First-principles data

Q: What does PBEsol give for diffusion of the pair of substitutional W and a vacancy on Al sites along the Σ5 (310)[001] symmetric tilt grain boundary in CsCl-type RhAl (remark: not checked against measurements; not relaxed in its magnetic state)?
A: The segregation energy referenced to the identical defect in bulk RhAl (negative values favor segregation) is -1.29 eV.